crystal	symmetry	method	result
In₅Ru₂Mg₃	No. 1	r²SCAN	density 6.76 g/cm³; formation energy with respect to competing phases 136 meV per atom; cohesive energy (E_coh) 3.03 eV per atom; total density of states (TDOS) at EF 0.43 per eV per atom
RhSCl	R-3m	r²SCAN	density 4.78 g/cm³; formation energy with respect to competing phases -30 meV per atom; cohesive energy (E_coh) 4.00 eV per atom